Computed values

Compound & Symmetry & System & Method & Remark & Result & measured \\
\hline
Y$_4$Bi$_8$Ta$_3$PO$_{28}$ & P2/m, no. 10 & - & r2SCANh & - & calculated band gap with SOC 2.36 eV; theoretical density 8.45 g/cm3; energy relative to competing phases 134 meV/atom & - \\
Ca$_2$Pt$_3$O$_8$ & R$\bar{3}$m, no. 166 & gap: HSE06, wavelength: 589, thickness: 500 & HSE06 (with r2SCAN's spin-orbit coupling added) & - & calculated band gap with SOC 2.97 eV; calculated band gap indirectness with SOC (E$_{dir}$ − E$_g$) 0.16 eV & - \\
Cs$_8$Sm$_7$YGe$_8$Se$_{32}$ & P1, no. 1 & - & HSEsol & 4f levels left out & calculated band gap with SOC 2.46 eV & - \\
Ba$_{24}$Bi$_{15}$O$_{60}$(PO$_4$) & R3m, no. 160 & - & hybrid DFT (HSE06) & - & calculated band gap with SOC 2.85 eV & - \\
Hf$_{24}$GeSi$_7$O$_{64}$ & P$\bar{4}$2m, no. 111 & - & hybrid DFT (HSE06) & - & calculated band gap with SOC 6.31 eV & - \\
ZrS2 & P-3m1 & temperature: 300, carriers: electrons, doping: 19 & r2SCAN's bands with HSE06+D3's correction to the gap (with spin-orbit coupling) & - & calculated band gap with SOC 1.37 eV & band gap 1.68 eV (C6, indirect) \\
Y$_{17}$Bi$_6$InO$_{36}$ & P1, no. 1 & - & r2SCANh & - & calculated band gap with SOC 3.33 eV; theoretical density 6.22 g/cm3; energy relative to competing phases 105 meV/atom & - \\
Cs$_{10}$SbAsS$_8$Cl$_4$ & Imm2, no. 44 & - & HSEsol & - & calculated band gap with SOC 3.44 eV; theoretical density 3.38 g/cm3; energy relative to competing phases 48 meV/atom & - \\
LiCu$_{11}$Nb$_4$Te$_{16}$ & I$\bar{4}$2m, no. 121 & - & HSEsol & - & calculated band gap with SOC 1.43 eV; theoretical density 6.17 g/cm3; energy relative to competing phases 15 meV/atom & - \\
Lu$_{31}$AlO$_{32}$(O$_2$)$_{16}$ & Cm, no. 8 & - & hybrid DFT (HSE06) & - & calculated band gap with SOC 5.66 eV & - \\
Cs$_4$PrSc$_3$P$_8$S$_{28}$ & C2, no. 5 & - & HSEsol & 4f levels left out & calculated band gap with SOC 3.14 eV & - \\
La$_7$GaNb$_{24}$O$_{72}$ & Cm, no. 8 & - & hybrid DFT (HSE06) & - & calculated band gap with SOC 3.42 eV & - \\
PbMg$_3$Cd$_8$Zn$_4$Te$_{16}$ & I$\bar{4}$, no. 82 & - & HSEsol & - & calculated band gap with SOC 1.09 eV; theoretical density 5.50 g/cm3; energy relative to competing phases 38 meV/atom & - \\
PbMg7Zn4O12 & P3m1 & - & r2SCANh & - & calculated band gap with SOC 2.40 eV; theoretical density 5.66 g/cm3; energy relative to competing phases 186 meV/atom & - \\
Bi$_{15}$InO$_{24}$ & P1, no. 1 & - & r2SCANh & - & calculated band gap with SOC 3.26 eV; theoretical density 8.39 g/cm3; energy relative to competing phases 34 meV/atom & - \\
Pb$_{18}$TiGeO$_{22}$ & I4, no. 79 & - & HSE06+D3 & - & calculated band gap with SOC 2.46 eV; theoretical density 9.41 g/cm3; energy relative to competing phases 59 meV/atom & - \\
Mg$_8$Hg$_8$Zn$_{16}$OS$_{31}$ & Cm, no. 8 & - & r2SCANh & - & calculated band gap with SOC 2.48 eV; theoretical density 4.67 g/cm3; energy relative to competing phases 58 meV/atom & - \\
La16Ga15SbO48 & R-3 & - & hybrid DFT (HSE06) & - & calculated band gap with SOC 2.90 eV; theoretical density 7.19 g/cm3; energy relative to competing phases 58 meV/atom & - \\
Tl$_{23}$Mg$_4$AuCl$_{32}$ & Cmmm, no. 65 & - & HSEsol & - & calculated band gap with SOC 2.80 eV; theoretical density 5.18 g/cm3; energy relative to competing phases 26 meV/atom & - \\
YAl15As16S48 & Cm & - & hybrid DFT (HSE06) & - & calculated band gap with SOC 1.80 eV & - \\
Y$_{12}$Bi$_3$SbO$_{28}$ & C2/m, no. 12 & - & r2SCANh & - & calculated band gap with SOC 3.09 eV; theoretical density 6.30 g/cm3; energy relative to competing phases 8 meV/atom & - \\
Cs$_4$Sc$_4$SbP$_7$S$_{28}$ & P1, no. 1 & - & HSEsol & - & calculated band gap with SOC 2.93 eV; theoretical density 2.76 g/cm3; energy relative to competing phases 15 meV/atom & - \\
YAl$_7$C$_{32}$N$_{16}$H$_{32}$Br$_{24}$ & C2, no. 5 & - & hybrid DFT (HSE06) & - & calculated band gap with SOC 3.47 eV & - \\
Mg$_{24}$CdZn$_7$S$_{32}$ & P$\bar{4}$3m, no. 215 & - & r2SCANh & - & calculated band gap with SOC 4.13 eV; theoretical density 2.57 g/cm3; energy relative to competing phases 34 meV/atom & - \\